Calculated properties

According to r2SCAN with semicore states, an O atom (bonded to 3 In and 1 Zn at 1.88 to 2.49 Å) in non-crystalline InGaZnO4 formed by cooling at 270 kelvin per picosecond (pristine structure from quench run 4) (remark: such values missed their lab check; a learned potential made the glass) has a quadrupole coupling C_Q of ¹⁷O of -2.23 MHz. According to r2SCAN with semicore states, an O atom (bonded to 3 In at 2.08 to 2.28 Å) in amorphous InGaZnO_x (In/Ga/Zn molar ratio 3/1/1) (pristine structure from quench run 2) (remark: such values missed their lab check; a learned potential made the glass) has a quadrupole coupling C_Q of ¹⁷O of 4.24 MHz. At the r2SCAN with semicore states level, an O atom (bonded to 3 In and 1 Ga at 1.89 to 2.27 Å) in amorphous In-Ga mixed oxide with a molar In-to-Ga ratio of 3:1 (pristine structure from quench run 1) (remark: such values missed their lab check; a learned potential made the glass) shows a quadrupole coupling C_Q of ¹⁷O of 2.91 MHz. At the HSE06 on r2SCAN geometries level, an O atom (bonded to 3 In; 2.96 Å from the defect) at interstitial H (charge +1; as a hydroxyl; nearest metals In at 2.4 Å, In at 2.6 Å, In at 2.7 Å, Zn at 2.7 Å and In at 3.1 Å) in amorphous InGaZnO_x (In/Ga/Zn molar ratio 4/1/1) (remark: such values missed their lab check; a learned potential made the glass) shows a quadrupole coupling C_Q of ¹⁷O of 5.19 MHz.